DFT results

Cu2CdSiSeS3 in Cm, monoclinic / DD-r2SCANH with spin-orbit coupling / calculated VBM–CBM gap 2.22 eV
Cs2NaSb in P63/mmc / r2SCAN+rVV10 / calculated VBM–CBM gap 0.84 eV